Simulation summary

Compound & Space group & Case & Theory & Minimum optical phonon frequency ω$_{min}$ at the Γ point (imaginary modes negative) [cm^-1] \\
\hline
cubic SrTiO$_3$ & - & -3% biaxial strain parallel to (111), zero out-of-plane strain & PBEsol & 102.4 \\
MgZnSe2 & P63mc & +3.6% biaxial strain in the (0001) plane & PBEsol & 33.03 \\
Hg1 S1 Te1 Zn1 & No. 160 & - & Stillinger-Weber (force field) & 65.98 \\
RhPtCu2 & P4/mmm & - & PBEsol & 126.6 \\